Computed values

We ran DD-RSH-CAM on interstitial Mn in wurtzite GaN (space group P63mc) (remark: this charge state isn't settled) and found that its shortest Mn–N bond length, q = +2 is 2.04 Å.